Ti6GaN [R-3], (11-20)-oriented surface, 7.7 Å thin film by r²SCAN => surface energy per unit area 2.32 J/m²
Y8C4Bi [C2/m], V(Y)⁰ center (site 2 of 4), 26 atoms per supercell by r²SCAN => D(E) averaged from about 0.4 eV below to about 0.4 eV above E_F 0.581 states/eV per atom